First-principles data

1. gaseous SnF3(NH2), name: amidotrifluorotin: binary-encounter-Bethe (BEB) theory on Hartree-Fock orbitals with an ωB97M-V threshold (remark: not checked against measurements) kiz (Maxwellian, Te = 2 eV) 4.3e-17 m³/s, kiz (Maxwellian, Te = 3 eV) 5e-16 m³/s, kiz (Maxwellian, Te = 5 eV) 4.7e-15 m³/s, kiz (Maxwellian, Te = 10 eV) 3.5e-14 m³/s
2. reaction 3 Ir(C2H4)2Cp(g) + 1/2 Si2Cl6(g) + 3 H2(g) → Ir3Si(s) + 3 CpH(g) + 6 C2H4(g) + 3 HCl(g): r²SCAN+rVV10//rev-vdW-DF2 (remark: this method missed its lab check, putting depositions too far uphill) ΔE_rxn (electronic) 0.87 eV, free energy of reaction, ΔGr, at 200 °C and a partial pressure of 1 bar for each gas -3.64 eV, free energy of reaction, ΔGr, at 300 °C and a partial pressure of 1 bar for each gas -4.55 eV, free energy of reaction, ΔGr, at 400 °C and a partial pressure of 1 bar for each gas -5.44 eV